Sr2PtGa4Sn2 (I4/mmm) by r²SCAN -> D(E_F) with spin-orbit interaction 0.30 per eV per atom
Y3Pt2Sn4 (C2/m) by r²SCAN -> D(E_F) with spin-orbit interaction 0.43 per eV per atom